DFT results

Calculations on CeThSb2N2 (P4mm) with r2SCAN yield an energy of formation of -1.4 eV/atom.
With r2SCAN+rVV10, we obtain for K2RuPbH6 (Fm-3m) an energy of formation of -0.1 eV/atom.
Calculations on Ba2N3 (P-1) with r2SCAN+rVV10 yield a density of 4.61 g/cm³ and a cohesive energy of 4.47 eV/atom.
Calculations on KAcO2 (R-3m) with r2SCAN yield a density of 6.14 g/cm³ and a cohesive energy of 5.29 eV/atom.
Calculations on Lu2SnTe4 (Fd-3m) with r2SCAN+rVV10 yield a lowest optical vibration at Γ of 35 cm⁻¹ and a top vibration frequency of 160 cm⁻¹.
Calculations on CuBeSe2 (P-4m2) with phonons alone in PBEsol, at 300 K yield a mean free path of electrons at 300 K of 6.3 nm.
With derived from perturbation theory for the dielectric response (r2SCAN), we obtain for InBrF2 (C2/m) a birefringence within the layers of 0.077.
Calculations on NaGa2Al2 (I4/mmm) with LDA yield a net moment of 0.0 μB/atom.
Calculations on KZnP (P63/mmc) with a fit to the RPA's screening (on r2SCAN's bands) yield an inverse range of the screening of 1.18 Å⁻¹.
With PBE, we obtain for NbTc2Si (Fm-3m) an energy of formation of -0.4 eV/atom.
With PBEsol, we obtain for Co2FeSi (Fm-3m) a mean spin polarisation of a current that phonons alone scatter of 95 %, a largest spin polarisation along any direction of a current that phonons alone scatter of 95 %, a size of the mean spin polarisation of a current that phonons alone scatter of 95 % and a phonon-limited resistivity at 300 K along the best direction of 7.02 μΩ cm.
With r2SCAN, we obtain for Tb2Pd2In (P4/mbm) a volume of 22 Å³/atom.
Calculations on Be(N3)Cl (P-6) with r2SCAN+rVV10 yield a theoretical least direct gap of 4.48 eV.
Calculations on NaY2Po3 (P-3m1) with r2SCAN+rVV10 yield a net moment of 0.0 μB/atom.
With r2SCAN with independent particles and HSE06's gap, where absorption reaches 1 per μm, we obtain for Hg8Sb3O4F15 (P-1) (remark: by direct transitions alone, 0.15 eV above the indirect gap) a photon energy at which absorption reaches 1 per μm of 3.36 eV.
Calculations on indium(I) chloride (InCl) (Cmcm) with optB86b-vdW yield a theoretical band gap of 1.2 eV.